Computed values

GdY2Rh2PdTl3 (space group Amm2, orthorhombic) by DFT (r2SCAN) -> electrons per atom (filled shells, Tl 6p) 2.1, band centre from the Fermi level (filled shells, Tl 6p) -2.42 eV
Ba6BiI5 (space group C2/m, monoclinic) by r2SCAN+rVV10 -> electrons per atom (filled shells, I 5p) 5.7, band centre from the Fermi level (filled shells, I 5p) -5.68 eV
Mn3IrGe (space group P213, cubic) by DFT (r2SCAN) -> electrons per atom (filled shells, Mn 3d) 5.6, band centre from the Fermi level (filled shells, Mn 3d) -3.29 eV, electrons per atom (filled shells, Ir 5d) 8.2, band centre from the Fermi level (filled shells, Ir 5d) -3.60 eV, electrons per atom (filled shells, Ge 4s) 1.5, band centre from the Fermi level (filled shells, Ge 4s) -10.17 eV
Pd8PTe2 (space group C2/m, monoclinic) by DFT (r2SCAN) -> electrons per atom (filled shells, Pd 4d) 9.3, band centre from the Fermi level (filled shells, Pd 4d) -3.01 eV, electrons per atom (filled shells, P 3p) 3.4, band centre from the Fermi level (filled shells, P 3p) -5.47 eV, electrons per atom (filled shells, Te 5s) 1.7, band centre from the Fermi level (filled shells, Te 5s) -12.65 eV
PrAsO4 (space group I41/a) by DFT (r2SCAN) -> electrons per atom (filled shells, Pr 5d) 1.1, band centre from the valence band top (filled shells, Pr 5d) -2.82 eV, electrons per atom (filled shells, As 4s) 0.6, band centre from the valence band top (filled shells, As 4s) -7.95 eV, electrons per atom (filled shells, As 4p) 1.2, band centre from the valence band top (filled shells, As 4p) -4.47 eV
ScCoGa5 (space group P4/mmm, tetragonal) by DFT (r2SCAN) -> electrons per atom (filled shells, Sc 3d) 2.1, band centre from the Fermi level (filled shells, Sc 3d) -2.45 eV, electrons per atom (filled shells, Co 3d) 8.0, band centre from the Fermi level (filled shells, Co 3d) -1.90 eV, electrons per atom (filled shells, Ga 4s) 1.1, band centre from the Fermi level (filled shells, Ga 4s) -6.82 eV
ordered Hg0.25Cd0.75F2 (space group Pm-3m, cubic) by DFT (r2SCAN) -> electrons per atom (filled shells, Hg 5d) 9.9, band centre from the valence band top (filled shells, Hg 5d) -3.15 eV, electrons per atom (filled shells, Cd 4d) 10, band centre from the valence band top (filled shells, Cd 4d) -4.96 eV, electrons per atom (filled shells, F 2p) 5.8, band centre from the valence band top (filled shells, F 2p) -2.02 eV
Zr2Co3 (space group Immm, orthorhombic) by DFT (r2SCAN) -> electrons per atom (filled shells, Zr 4d) 3.1, band centre from the Fermi level (filled shells, Zr 4d) -2.29 eV, electrons per atom (filled shells, Co 3d) 7.8, band centre from the Fermi level (filled shells, Co 3d) -2.53 eV
BaMg2AuGe (space group I4mm, tetragonal) by DFT (r2SCAN) -> electrons per atom (filled shells, Ba 5p) 6.0, band centre from the Fermi level (filled shells, Ba 5p) -13.64 eV, electrons per atom (filled shells, Au 5d) 9.8, band centre from the Fermi level (filled shells, Au 5d) -4.76 eV, electrons per atom (filled shells, Ge 4s) 1.8, band centre from the Fermi level (filled shells, Ge 4s) -8.08 eV
Zr6NbBi2 (space group P-62m, hexagonal) by DFT (r2SCAN) -> electrons per atom (filled shells, Zr 4d) 3.1, band centre from the Fermi level (filled shells, Zr 4d) -1.65 eV, electrons per atom (filled shells, Nb 4d) 4.5, band centre from the Fermi level (filled shells, Nb 4d) -1.82 eV, electrons per atom (filled shells, Bi 6s) 1.6, band centre from the Fermi level (filled shells, Bi 6s) -11.75 eV
Ag7SnTe6 (space group R3) by r2SCAN+rVV10 -> electrons per atom (filled shells, Ag 4d) 9.9, band centre from the Fermi level (filled shells, Ag 4d) -4.31 eV, electrons per atom (filled shells, Sn 5s) 1.6, band centre from the Fermi level (filled shells, Sn 5s) -6.85 eV, electrons per atom (filled shells, Sn 5p) 2.1, electrons per atom (filled shells, Te 5s) 1.8
La8ZnIn2 (space group C2/m, monoclinic) by DFT (r2SCAN) -> electrons per atom (filled shells, In 5s) 1.1, band centre from the Fermi level (filled shells, In 5s) -5.38 eV, electrons per atom (filled shells, In 5p) 2.1, band centre from the Fermi level (filled shells, In 5p) -1.40 eV
C14H26N4 (space group P-1, triclinic) by r2SCAN+rVV10 -> electrons per atom (filled shells, C 2p) 2.9, band centre from the valence band top (filled shells, C 2p) -6.15 eV, electrons per atom (filled shells, H 1s) 0.7, band centre from the valence band top (filled shells, H 1s) -6.21 eV, electrons per atom (filled shells, N 2p) 3.1, band centre from the valence band top (filled shells, N 2p) -5.13 eV
FrBi4F13 (space group I-4, tetragonal) by DFT (r2SCAN) -> electrons per atom (filled shells, Bi 6s) 1.8, band centre from the valence band top (filled shells, Bi 6s) -6.80 eV, electrons per atom (filled shells, Bi 6p) 1.0, band centre from the valence band top (filled shells, Bi 6p) -3.35 eV, electrons per atom (filled shells, F 2p) 5.6, band centre from the valence band top (filled shells, F 2p) -2.15 eV
K4NdAc3S8 (space group R-3m, rhombohedral) by r2SCAN+rVV10 -> electrons per atom (filled shells, K 3p) 6.0, band centre from the valence band top (filled shells, K 3p) -12.35 eV, electrons per atom (filled shells, Nd 5d) 1.7, electrons per atom (filled shells, Ac 6d) 1.8, electrons per atom (filled shells, Ac 5f) 0.5, band centre from the valence band top (filled shells, Ac 5f) -1.62 eV
C10H18Cl4CoN2O2 (space group P-1, triclinic) by r2SCAN+rVV10 -> electrons per atom (filled shells, N 2p) 3.0, band centre from the valence band top (filled shells, N 2p) -7.94 eV, electrons per atom (filled shells, H 1s) 0.6, band centre from the valence band top (filled shells, H 1s) -6.58 eV, electrons per atom (filled shells, Co 3d) 7.3, band centre from the valence band top (filled shells, Co 3d) -2.09 eV